compound, system, functional, remark, Ti character of the CBM [%], minority-minus-majority spin splitting of the conduction band minimum (CBM) [eV]
"Ti-doped GaN (P63mc, 2.78% of Ga sites substituted, 1.2×10²¹ cm⁻³)", "periodic array of neutral dopants, at the undoped r2SCAN lattice, site symmetry m, no spin-orbit coupling", HSE06 on r²SCAN geometries, "not checked against measurements; another form is close in energy, and other methods may prefer it", 0.3, 0.007